## otherwise H-terminated Si(110), band of the bend of SiH bonded to three Si (4 modes per cell) at the reacting site before the step BH3(g) → BH2* + H* (at two bonded surface atoms (bare Si and bare Si)), in-plane cell area of 1.3 nm²
DFT (PBEsol) results
remark: not checked against measurements
infrared band strength per cell for out-of-plane polarisation: 1.5 km/mol

## amorphous SiO2 with 4.1 OH per nm², band of the O-H stretch of hydrogen-bonded OH bonded to Si (the higher in wavenumber of 2 such; one mode per cell) at the reacting site before the step O-SiHCl2* + H2O → O-SiHCl(OH)* + HCl (earlier: SiHCl3 binds at O-H and loses Cl as HCl), 1.5 nm² cell
DFT (PBEsol) results
remark: not checked against measurements; one small patch, and a learned potential made the glass
infrared band strength per cell for out-of-plane polarisation: 19 km/mol